Computed values

gaseous GeH(OMe)3, name: trimethoxygermane by binary-encounter-Bethe (BEB) theory on G0W0 levels//ωB97X-D3(BJ) (remark: not checked against measurements) => total EI cross section (12 eV) 0.346 Å², total EI cross section (15 eV) 1.72 Å², total EI cross section (20 eV) 5.35 Å², total EI cross section (30 eV) 11.1 Å², total EI cross section (50 eV) 16.2 Å², total EI cross section (70 eV) 17.5 Å²
gas-phase protolysis Sc(Me-amd)3 + CH3OH → Sc(Me-amd)2(CH3O) + HMe-amd, HMe-amd: N,N'-dimethylacetamidine, Me-amd: N,N'-dimethylacetamidinate by ωB97M-V//ωB97X-D3(BJ) (remark: this method missed its lab check on transition metals' reaction enthalpies) => heat of reaction ΔH at 298 K 6.2 kJ mol⁻¹, reaction Gibbs energy Δ_rG at 100 °C and 1 bar -14.6 kJ mol⁻¹, reaction Gibbs energy Δ_rG at 200 °C and 1 bar -20.3 kJ mol⁻¹, reaction Gibbs energy Δ_rG at 300 °C and 1 bar -25.9 kJ mol⁻¹, reaction Gibbs energy Δ_rG at 400 °C and 1 bar -31.6 kJ mol⁻¹
AlSb (aluminum antimonide) (F4̄3m, #216), gold on the aluminum sublattice at the Al-core 30° Shockley partial dislocation, Burgers vector 1/6⟨112⟩, line along ⟨110⟩, glide plane (111), core structure: glide set, with its core atoms paired along the line, one defect per 17.5 Å of line by HSE06 on r2SCAN geometries (remark: not checked against measurements) => thermodynamically stable defect charge state at the core, midgap Fermi level 0.00 e, equilibrium charge state q in the bulk for E_F = E_VBM + E_g/2 -2 e, (0/-2) transition level above the bulk valence band maximum for the defect at the dislocation core 1.30 eV, (+1/0) transition level above the bulk valence band maximum for the defect in bulk material 0.07 eV, (0/-1) transition level above the bulk valence band maximum for the defect in bulk material 0.40 eV, (-1/-2) transition level above the bulk valence band maximum for the defect in bulk material 0.74 eV
F at the Σ9 (114)[1-10] symmetric tilt grain boundary in fcc Ir, substituting for Ir, 0.8 solute atoms per nm² by PBEsol + Landauer transport (remark: the same calculation in r2SCAN missed its lab check on pure metals' clean boundaries; a lower structure may exist; may not be converged) => excess specific resistance relative to the clean boundary 0.005 fΩ m², area-specific resistance 0.548 fΩ m², average electron reflection coefficient 53.0 %, G/A (Landauer) 0.9679 ×10¹⁵ S/m²
HfO₂ on In₂O₃ (both amorphous), Hf atom (bonded to 5 O at 2.01 to 2.19 Å and 1 F at 2.11 Å; bonded to the added F; 5.7 Å into the amorphous HfO2 from the other interface) at an O vacancy with added F (charge +1; 5.5 Å into the amorphous HfO2 from the interface) in a stack by HSE06 ΔSCF (remark: atoms' shifts narrowly missed their lab check; one small model of the interface; the frozen core made Hf's shifts 21% too large in test molecules) => Hf 4f chemical shift relative to the same atom in the absence of the defect 0.79 eV
a single Zr adatom on Cu(110) by transition-state theory on RPBE with r2SCAN+rVV10's prefactor (remark: the same calculation in r2SCAN+rVV10 missed its lab check on barriers; the adatom is metastable, as it's lower once it enters or rearranges the surface) => hopping rate per path in the second easiest direction at 25 °C 9.2e-18 s⁻¹, hopping rate per path in the second easiest direction at 100 °C 8e-12 s⁻¹, hopping rate per path in the second easiest direction at 250 °C 4.7e-05 s⁻¹, hopping rate per path in the second easiest direction at 400 °C 0.27 s⁻¹
diamond(111) slab whose top C atoms each bear a single H, Hf atom (in C6H18HfN3; bonded to 3 N, and to C of the surface) of the adsorbed product of the step C-H* + Hf(NMe2)4 → C-Hf(NMe2)3* + HNMe2, at a coverage of 1.14/nm² by HSE06 ΔSCF on r2SCAN+rVV10 geometries (remark: not checked against measurements; the product may have lower forms; less sure, as electrons probably drifted into a level that the hole pulls down; less sure for a transition metal in a compound) => Hf 4f7/2 BE shift vs. Hf coordinated by 4 N in a free TDMAH molecule -0.23 eV
Ga dangling-bond site backed by three N and substituted with Mg, near the interface of Si₃N₄ on the polar orientations of Al₀.₂₅Ga₀.₇₅N, in Al₀.₂₅Ga₀.₇₅N, 0.6 Å from the metal-polar Al₀.₂₅Ga₀.₇₅N(0001)/Si₃N₄ interface (no. 1) by DFT-r2SCAN (remark: one site in one model; the defect moves or rebonds away from this site; the same calculation in HSE06 missed its lab check) => 0/-2 trap level above the Al₀.₂₅Ga₀.₇₅N valence band edge 2.76 eV
H-doped Zn₂SnO₄ (P₄₁₂₂), 3.12% H_O, 1.5×10²¹ cm⁻³, periodic array of neutral dopants, site beside 3 Zn and 1 Sn, at the undoped r2SCAN lattice, site symmetry 1, no SOC by DFT-r2SCAN (remark: not checked against measurements) => ratio of free-electron concentration to dopant concentration 1
wurtzite AlN (P63mc), C on N's site next to C on N's site, charge +1, spin 1/2, about Cs symmetry by r2SCAN on HSE06 geometries (remark: this charge is never the stable one) => spin population summed over all Al atoms 0.22 electrons, spin population summed over all C atoms 0.63 electrons, spin population summed over all N atoms 0.15 electrons
Al_Cd-doped wurtzite CdS (P63mc, 6.25% of Cd sites, 1.2×10²¹ cm⁻³), ordered doping with neutral centers, lattice parameters constrained to undoped r2SCAN+rVV10 values, excluding spin-orbit coupling by DFT-r2SCAN (remark: not checked against measurements) => doping-induced valence band edge shift (aligned at the host cores) -0.062 eV, band-unfolding weight of the VBM state 80 %, percentage contribution of aluminum to the valence band maximum (VBM) 0.1 %, E_C(doped) − E_C(undoped) with the host cores aligned -0.147 eV, spectral weight retained by the conduction band edge 97 %, CBM weight on Al 3.3 %
third transition state in the aqueous cleavage of the Si-C bond of SiF3-C2H5 (a cluster model of a low-k film, as made or after a plasma) by HF2⁻, 3 further explicit waters, etchant at 1 mol/L, associative path; at this point: Si-C breaks and H transfer by ωB97M-V/SMD//B3LYP-D4 => Wiberg bond order between the central Si and the leaving C 0.40, intrinsic atomic orbital (IAO) charge on the Si center 1.96 e, net atomic charge of the leaving C from IAO population analysis -0.74 e
monoclinic hafnium dioxide (P2₁/c, #14), O–Ti defect pair (Oᵢ–Ti_Hf), charge +1, spin 1/2, about C1 symmetry, nucleus: Hf with 8 O at 2.04 to 2.75 Å, 2.75 Å from the atom with the most spin by DFT-HSE06 (remark: the isotropic part lacks core polarization) => ¹⁷⁷Hf A-tensor eigenvalue of smallest magnitude 1.25 MHz, ¹⁷⁷Hf A-tensor eigenvalue of intermediate magnitude 2.15 MHz, ¹⁷⁷Hf principal hyperfine coupling constant (largest in magnitude) 6.25 MHz
gas-phase dissociative ionization e⁻ + PMe2(SiMe3) → PMe2 + SiMe3⁺ + 2 e⁻ by CCSD(T)//ωB97X-D3(BJ) (remark: not checked against measurements) => thermodynamic energy threshold E_thr at 0 K 9.35 eV
diffusion of the Al self-interstitial along the coincidence interface of RuAl(110) with Si-terminated 3C-SiC(111), matched at 13:20 surface cells, rotated by 16.1°, SiC strained by 0.8% and -1.3% by DFT-PBEsol (remark: the same calculation in r2SCAN missed its lab check; an idealized interface; the defect's lowest form includes an antisite, and might come apart) => segregation energy relative to the same defect in bulk RuAl (negative = favourable) -3.48 eV
1H-TaS₂ monolayer, free-standing, with one top-side S point vacancy and one Sn atom, as adsorbed, incident from above by rev-vdW-DF2 => shortest Sn-S distance 2.81 Å
interstitial H in amorphous In-Ga-Zn oxide (In:Ga:Zn = 1:1:2), 162-atom sample no. 1, Fermi level at the conduction band minimum, against ½H2 by DFT-HSE06 (remark: a learned potential made the glass; not checked against measurements) => minimum formation energy among the sites for charge +1 -1.14 eV
Si(100)-(2×1) with the dangling bond of each dimer atom saturated by H, band of the bend of CH bonded to two C and Hf (the 6th highest in wavenumber of 6 such; 2 modes per cell) at the reacting site after the step Si-H* + Hf(MeCp)2Me(OMe) → Si-Hf(MeCp)2(OMe)* + CH4, lateral cell size 1.2 nm² by rev-vdW-DF2 (remark: not checked against measurements; the product may have lower forms) => surface-normal component of the infrared intensity per cell 7.4 km/mol
the gas-phase oxidative addition Pt(acac)2 + CH3OH → PtH(CH3O)(acac)2, acac: acetylacetonate by ωB97X-D3(BJ) => Hirshfeld charge q_Pt in reactant 1 0.34 e, length of the reacting O–H bond in the second reactant 0.96 Å, BO_Mayer(O–H) of the reacting bond in reactant 2 0.98, Hirshfeld partial charge on the O atom of the second reactant -0.26 e
zinc-blende ZnTe, Pt interstitial (Ptᵢ) by r2SCAN+rVV10 with HSE06 band edges (remark: a lower state may be missing; spin-orbit coupling matters here, and is left out; less sure for a partly filled d or f shell) => (+/0) charge transition level above the VBM 0.33 eV, (+/0) charge transition level below the CBM 2.00 eV
Co (Fm-3m), C-O pair (interstitial C and interstitial O), 108-site supercell, 3.70 Å apart, sharing 1 host neighbour, C beside 6 Co, O beside 6 Co by DFT-r2SCAN => V_rel(pair) − ΣV_rel(isolated defects) 0.1 Å^3, largest shift in position of any host atom 0.23 Å, q_Bader(C) -0.96 e, minimum C-Co distance 1.82 Å, q_Bader(O) -1.16 e, minimum O-Co distance 1.87 Å
amorphous In-Zn-O with In:Zn = 1:5, Zn atom (bonded to 5 O; 3.70 Å from the defect) at an O vacancy with one H 2.6 Å away (charge +1; as H on metal; the missing O was bonded to 1 In and 3 Zn; the metals nearest to the vacant site are Zn at 2.4 Å, Zn at 2.6 Å, Zn at 2.7 Å, In at 2.9 Å and Zn at 3.1 Å) by LAK on r2SCAN geometries (remark: such values missed their lab check; a learned potential made the glass; includes a lasting rearrangement of the glass) => electric quadrupole interaction constant C_Q(⁶⁷Zn) -21.7 MHz
Ge(100)-(2×1) with the dangling bond of each dimer atom saturated by H, band of the Ge-N stretch of N bonded to two C and Ge (mixed with the skeletal bend at N bonded to two C and Ge; the higher in wavenumber of 2 such; one mode per cell) at the reacting site after the step Ge-H* + Hf(NEtMe)4 → Ge-NEtMe* + HfH(NEtMe)3, lateral cell size 1.3 nm² by DFT-PBEsol (remark: not checked against measurements; the product may have lower forms) => surface-normal component of the infrared intensity per cell 5.7 km/mol
gaseous Si(O)HBr, name: bromohydridooxosilicon by binary-encounter-Bethe (BEB) theory on G0W0 levels//ωB97X-D3(BJ) (remark: this method missed its lab check) => peak total electron-impact ionisation cross-section 8.82 Å²